Calculated properties

At the r2SCAN+rVV10 level, the reaction MoCl5 → MoCl4* + Cl* at a full inhibitor layer of (dimethylamino)trimethylsilane (bound by SiMe3(NMe2) → SiC5H14N* + ½ H2; 2.0 per nm²), less one molecule per cell, on bare (100) face of copper (1.01 nm² supercell) shows a net Bader charge of the reacting Cu atom at the TS of 0.17 e, a net Bader charge of the reacting Mo atom at the TS of 1.47 e and a net Bader charge of the reacting Cl atom at the TS of -0.59 e.